Computed values

- tetragonal DyBi2O4Cl (space group P4/mmm, #123): r2SCAN heat of formation -2.24 eV atom⁻¹